DFT results

1. ordered Al0.6In0.4As0.4Sb0.6 (Cm, monoclinic): HSE (remark: doubtful: it includes the strain energy of another functional's geometry) enthalpy of mixing ΔH_mix from the Cm end members In5As2Sb3 and Al5As2Sb3 0.198 meV per atom
2. ordered Al0.2In0.8As0.4Sb0.6 (Cm, monoclinic): HSE (remark: doubtful: it includes the strain energy of another functional's geometry) enthalpy of mixing ΔH_mix from the Cm end members In5As2Sb3 and Al5As2Sb3 2.634 meV per atom